Compound  Space group  Case  Functional  Remark  Result
Bi2Te3-type indium sesquitelluride  -  freestanding sheet, 1 layer  r²SCAN+D3(BJ)  -  mean distance to the nearest neighbour 2.923 Å; height between the outermost atoms 6.995 Å; lattice constant a 4.227 Å
Zr₆MoAg  C2/m, no. 12  (100) surface, 9.3 Å film  PET-OMat-S (machine-learned potential)  -  surface energy 1.41 J/m2
Fe₇Co  Fm3̄m, no. 225  -  HISS  -  magnetic moment 2.64 μB/atom
K₂Mo₃As₃  P6̄m2, no. 187  tungsten atom occupying a molybdenum lattice site (site 2 of 2), 1 in 12  HSE06  doubtful: the cell isn't fully relaxed  density of states within about 0.4 eV of the Fermi level 0.306 states/eV per atom
FeIr3  Pm-3m  -  PBEsol+DMFT  -  largest lasting moment of a d shell in the paramagnet 0.779 μB; largest instantaneous moment of a d shell 2.019 μB
HfAu₆In  C2/m, no. 12  neutral gold vacancy (next to 8 Au, 1 Hf and 3 In), 32-atom cell, from the pure elements  r²SCAN+SOC  doubtful: it includes the strain energy of another functional's geometry  formation energy 0.31 eV
Ba₂HfS₄  P2₁/m, no. 11  -  PBEsol0  -  computed widest gap near the Fermi level 4.142 eV; computed gap between filled and empty levels 4.142 eV
WNi₃Zn₂  P4/mmm, no. 123  (110) surface, 5.6 Å film  r²SCAN-L  doubtful: it includes the strain energy of another functional's geometry  surface energy 2.13 J/m2
Cu₂ZnSiS₃Te  Cm, no. 8  (010) surface, 7.5 Å film  r²SCAN  -  ionization potential 5.67 eV
ZrPt₄S₅Se₅  Cm, no. 8  freestanding sheet, 1 layer  r²SCAN+D3(BJ)  doubtful  ionization potential 5.97 eV
CdGa6N2P5  Imm2  close pair  r²SCAN  doubtful  net spin moment of the cell 0.000 μB; interaction energy of the pair (negative for attraction) -0.626 eV
Ba₂Mg₂SiGe  Pmc2₁, no. 26  -  PBEsol  -  formation energy -0.45 eV/atom